amorphous Al48Ge40Zr12 oxide by r2SCAN with HSE06's shift (remark: a learned potential made the glass) → calculated Tauc bandgap Eg 4.896 eV, refractive index (633 nm) 1.806
glassy Nb2O5–TeO2 (20.5 mol% Nb2O5, 79.5 mol% TeO2) by r2SCAN with HSE06's shift (remark: a learned potential made the glass) → calculated Tauc bandgap Eg 3.561 eV, refractive index (633 nm) 2.188